Q: What does r²SCAN+rVV10 give for CH3F adsorbed on OH-terminated amorphous Al2O3 (7.2 OH nm⁻²) (coverage 0.90 per nm², intact) (remark: one small patch, and a learned potential made the glass; the surface is metastable, as it has a lower form)?
A: The d_min(F_ads-Al_surf) is 2.04 Å, the maximum adsorption-induced C–F bond length change is 0.052 Å and the maximum adsorption-induced C–H bond length change is -0.006 Å.